Computed values

1. fluorine substituting for oxygen in amorphous InGaZnO4 with a low density of 5.24 g/cm³, relative to half a molecule each of F2 and O2, electron chemical potential at the CBM, O site with original nearest neighbours Ga at 1.84, 1.84 Å and Zn at 2.04 Å: HSE06 (remark: a learned potential made the glass; not checked against measurements; one site in one model; the ion has left its site, so it's more like an interstitial near a neutral vacancy) defect formation energy E^f[X^q] for q = -1 0.55 eV